MgSc2CSn (P4/mmm) was studied in DFT-HSE06, where its average DOS within approximately ±0.4 eV of the Fermi level equals 0.096 states/eV per atom.

TaVNi6 (Cmmm) was studied in HISS, where its average DOS within approximately ±0.4 eV of the Fermi level equals 0.313 states/eV per atom, its largest normal-mode wavenumber at the simulation cell's Brillouin-zone center equals 298.8 cm-1 and its alloy formation enthalpy from the I4/mmm parent compounds TaNi3 and VNi3 equals 14.71 meV/atom.

Within MS-B86bl, Hf2Mo2SSe5Te2 (Pm) is found to have an average DOS within approximately ±0.4 eV of the Fermi level of 0.553 states/eV per atom.

Within rev-vdW-DF2, ZrTi2CuN (P4/mmm) is found to have an average DOS within approximately ±0.4 eV of the Fermi level of 0.790 states/eV per atom.